Simulation summary

Crystal & Case & Functional & Remark & Result \\
\hline
amorphous In-Ga-Zn-O (In:Ga:Zn = 1:3:6) & Ga atom (bonded to 4 O at 1.82 to 1.96 Å), defect-free, quenched sample 6 & r²SCAN & such values missed their lab check; a learned potential made the glass & gallium-71 quadrupolar coupling C_Q 18.9 MHz; quadrupolar asymmetry parameter ηQ 0.37 \\
a-Ga2O3 & Ga atom (bonded to 4 O; to 5 O without the defect; 2.13 Å from the defect) at an O vacancy holding one H (charge +1; as H on metal; the missing O was bonded to 3 Ga; nearest metals Ga at 1.8 Å, Ga at 2.1 Å, Ga at 2.4 Å, Ga at 3.2 Å and Ga at 3.5 Å) & HSE06 on r2SCAN geometries & such values missed their lab check; a learned potential made the glass & gallium-71 quadrupolar coupling C_Q 19.0 MHz \\
amorphous oxide of Ga and Zn in the atomic ratio 1:1 & Ga atom (bonded to 4 O at 1.80 to 1.87 Å) (the higher in coupling of 2 such), defect-free, quenched sample 7 & HSE06 on r2SCAN geometries & such values missed their lab check; a learned potential made the glass & gallium-71 quadrupolar coupling C_Q -12.6 MHz \\
amorphous In-Ga-Zn oxide (In:Ga:Zn = 3:2:1) & Ga atom (bonded to 4 O; 3.10 Å from the defect) at an O vacancy holding one H (charge -1; as H on metal; the missing O was bonded to 2 In and 1 Ga; nearest metals Ga at 1.7 Å, In at 1.8 Å, In at 2.2 Å, Ga at 3.1 Å and Ga at 3.4 Å) & LAK on r2SCAN geometries & such values missed their lab check; a learned potential made the glass; it may ionize in a larger cell; metals trap two of the electrons, and in HSE06 such forms are almost never as stable as charge +1 & gallium-71 quadrupolar coupling C_Q -18.8 MHz \\
amorphous Ga-Zn oxide (Ga:Zn = 5:1) & Ga atom (bonded to 4 O at 1.79 to 1.88 Å) (the lower in coupling of 2 such), defect-free, quenched sample 8 & r²SCAN & such values missed their lab check; a learned potential made the glass & gallium-71 quadrupolar coupling C_Q -18.5 MHz; quadrupolar asymmetry parameter ηQ 0.66 \\
amorphous oxide of Ga and Zn in the atomic ratio 2:1 & Ga atom (bonded to 4 O; 3.61 Å from the defect) at interstitial H (charge -1; as a hydroxyl; nearest metals Ga at 2.4 Å, Ga at 2.5 Å, Ga at 2.6 Å, Ga at 2.8 Å and Zn at 3.0 Å) & LAK on r2SCAN geometries & such values missed their lab check; a learned potential made the glass; metals trap two of the electrons; includes a lasting rearrangement of the glass & gallium-71 quadrupolar coupling C_Q -16.2 MHz \\
amorphous oxide of In and Ga in the atomic ratio 2:1 & Ga atom (bonded to 4 O; 3.90 Å from the defect) at interstitial H (charge -1; as H on metal; nearest metals In at 1.8 Å, In at 2.0 Å, In at 2.1 Å, Ga at 3.2 Å and In at 3.5 Å) & HSE06 on r2SCAN geometries & such values missed their lab check; a learned potential made the glass; usually not the lowest form at this charge & gallium-71 quadrupolar coupling C_Q 20.3 MHz \\
amorphous oxide of In and Ga in the atomic ratio 1:1 & Ga atom (bonded to 4 O; 3.64 Å from the defect) at an O vacancy holding two H (charge 0; as two H on metals; the missing O was bonded to 3 Ga; nearest metals Ga at 1.6 Å, Ga at 2.1 Å, Ga at 2.4 Å, In at 3.3 Å and Ga at 3.4 Å) & LAK on r2SCAN geometries & such values missed their lab check; a learned potential made the glass; includes a lasting rearrangement of the glass & gallium-71 quadrupolar coupling C_Q 16.6 MHz \\
amorphous oxide of Ga and Zn in the atomic ratio 1:2 & Ga atom (with a share of the trapped electrons; neighbours O at 1.89, 1.90 and 1.95 Å; nearest metal Zn at 2.34 Å; 1.94 Å from the defect) at an O vacancy (charge 0; the missing O was bonded to 2 Ga and 1 Zn; nearest metals Zn at 1.5 Å, Ga at 1.9 Å, Ga at 2.4 Å, Ga at 2.9 Å and Zn at 3.2 Å) & r²SCAN & such values missed their lab check; a learned potential made the glass; includes a lasting rearrangement of the glass & gallium-71 quadrupolar coupling C_Q -29.1 MHz; quadrupolar asymmetry parameter ηQ 0.15 \\
amorphous In-Ga-Zn oxide (In:Ga:Zn = 1:2:1) & Ga atom (bonded to 5 O; to 4 O without the defect; 2.84 Å from the defect) at interstitial H (charge -1; as a hydroxyl; nearest metals In at 2.6 Å, In at 2.6 Å, Ga at 2.7 Å, Ga at 2.8 Å and Ga at 3.0 Å) & LAK on r2SCAN geometries & such values missed their lab check; a learned potential made the glass; metals trap two of the electrons, and in HSE06 such forms are almost never as stable as charge +1; includes a lasting rearrangement of the glass; the sign means little, as η is near 1 & gallium-71 quadrupolar coupling C_Q 24.6 MHz \\
amorphous oxide of In and Ga in the atomic ratio 1:5 & Ga atom (bonded to 5 O at 1.85 to 2.23 Å), defect-free, quenched sample 5 & r²SCAN & such values missed their lab check; a learned potential made the glass & gallium-71 quadrupolar coupling C_Q 8.9 MHz; quadrupolar asymmetry parameter ηQ 0.71 \\
amorphous In-Ga-Zn-O (In:Ga:Zn = 1:4:1) & Ga atom (bonded to 5 O; 3.58 Å from the defect) at an O vacancy holding two H (charge 0; as two H on metals; the missing O was bonded to 1 In, 1 Ga and 1 Zn; nearest metals Ga at 1.7 Å, Zn at 2.1 Å, In at 2.3 Å, Ga at 3.3 Å and Ga at 3.7 Å) & LAK on r2SCAN geometries & such values missed their lab check; a learned potential made the glass & gallium-71 quadrupolar coupling C_Q 14.9 MHz \\